DFT results

## Ca2SiGeO6 [Fm-3m]
r2SCAN results
remark: doubtful: the cell and its end members may not have kept one structure
ΔE$_{mix}$ vs. Pm$\bar{3}$m CaSiO$_3$ and Pm$\bar{3}$m CaGeO$_3$: 1.172 meV per atom